tetragonal TaCoNiGa (P4_2/mmc) by HSE12s => calculated energy band gap 0.00 eV
tetragonal Sr5CaCd4 (P4/mmm) by GGA-PBEsol => V/N 34.3 Å^3/atom